Calculations on the reaction O-H* + HfCl4 → O-HfCl3* + HCl at a full inhibitor layer of butylphosphonic acid (bound by BuPO3H2 + OH* → PC4H10O3* + H2O; 4.5 per nm²), less one molecule per cell, on hydroxylated monoclinic ZrO2(-111), with 4.5 bridging OH per nm² (1.33 nm² cell) with ωB97M-V//r2SCAN+rVV10 (remark: not checked against measurements; other bonds change too; the reference layer relaxed to a lower form; the separated products may be too high) yield a net reaction energy with reactants and products at infinite separation of -0.38 eV.
Calculations on the reaction NH* → H* + N* on Si-terminated TaSi2(10-12) with optB88-vdW//rev-vdW-DF2 (remark: not checked against measurements; the surface itself rearranges) yield a reaction energy relative to isolated adsorbed species, without coadsorbate interactions of 0.22 eV.